Computed values

compound & symmetry & method & D(E_F) [per eV per atom] \\
\hline
HfZr2N & Cmc21 & r2SCAN meta-GGA & 0.61 \\
Hg5TeS4 & P3m1 & r2SCAN+rVV10 & 0.052 \\
SrCu4Sb2 & R-3m & r2SCAN meta-GGA & 0.28 \\
Ta2WMo & Fm-3m & r2SCAN meta-GGA & 0.72 \\
HfGaGe & Cmcm & r2SCAN meta-GGA & 0.36 \\
VCoRuIr & Pmmm & r2SCAN meta-GGA & 0.88 \\
GeNb3O6 & P63/mcm & r2SCAN meta-GGA & 0.26 \\
δ-NiIn & Pm-3m & r2SCAN meta-GGA & 0.43 \\
NdMg2 & Fd-3m & r2SCAN meta-GGA & 0.94 \\
ScHfZr4 & Immm & r2SCAN meta-GGA & 0.50 \\
Ti3SnB & P63/mmc & r2SCAN meta-GGA & 0.43 \\
Sc5Ga2 & Ibam & r2SCAN meta-GGA & 0.94 \\
La2Co2Zn2C & C2/m & r2SCAN meta-GGA & 0.51 \\
SrSn & Cmcm & r2SCAN meta-GGA & 0.37 \\
PdCu2Au2 & Cmc21 & r2SCAN meta-GGA & 0.32 \\
NbPt12Sn3 & P4/mmm & r2SCAN meta-GGA & 0.29 \\